Simulation summary

Crystal  Symmetry  Functional  Result
SrLa4Si3O13  P6_3, #173  r2SCAN  O 2p orbital occupancy per atom 5.0; VBM-referenced center of mass of the occupied O 2p partial DOS -2.09 eV
NaSr2CrF8  P2_1/c, #14  r²SCAN+U  Cr 3d orbital occupancy per atom 3.9; VBM-referenced center of mass of the occupied Cr 3d partial DOS -2.00 eV; F 2p orbital occupancy per atom 5.7; VBM-referenced center of mass of the occupied F 2p partial DOS -3.22 eV